Simulation summary

formula	symmetry	case	method	remark	result
CaGeF₆	No. 148	-	PBEsol	-	lowest optical phonon at the zone centre (negative if imaginary) 69.15 cm⁻¹; mean electronic relative permittivity 2.011; long-wavelength refractive index (mean over directions) 1.418; birefringence (extraordinary less ordinary index) 0.005
ordered MgScMo₀.₅W₀.₅O₄	No. 12	under 15 GPa	r²SCAN	not the ground state	lowest optical phonon at the zone centre (negative if imaginary) -307.6 cm⁻¹